Calculated properties

V4C2PS in P-6m2, hexagonal, neutral S vacancy defect, 32-atom cell; r2SCAN-L; density of states within about 0.4 eV of the Fermi level 0.590 states/eV per atom
IrCo10Ni3 in P3m1, trigonal, Cu incorporated on the Ni sublattice (site 1 of 3), 16.7% Cu; GGA-PBEsol; density of states within about 0.4 eV of the Fermi level 1.058 states/eV per atom; spin polarisation near the Fermi level -44.59 %; net spin moment of the cell 35.82 μB; largest spin moment on one atom 1.761 μB
VMoGe4 in Cmme; AM05; density of states within about 0.4 eV of the Fermi level 0.376 states/eV per atom
Sr5Ge2Si in I4/mcm, tetragonal, Pb incorporated on the Si sublattice, 1 in 4; TASK; density of states within about 0.4 eV of the Fermi level 0.221 states/eV per atom
omega-phase Ti, substitutional Rh impurity (11-fold site), 1 in 36; vdW-DF3-opt2; density of states within about 0.4 eV of the Fermi level 1.259 states/eV per atom
CaZn2AlSi in I-4m2, tetragonal, neutral Ca vacancy defect, 25-atom cell; MS-B86bl; density of states within about 0.4 eV of the Fermi level 0.272 states/eV per atom
AgCu2TiS4 in I-42m, P substituting for S, 1 in 16; HSE; density of states within about 0.4 eV of the Fermi level 0.347 states/eV per atom
ZrTaSe2Te2 in P-3m1, trigonal, neutral Te self-interstitial, 24-atom cell; MS2; density of states within about 0.4 eV of the Fermi level 0.414 states/eV per atom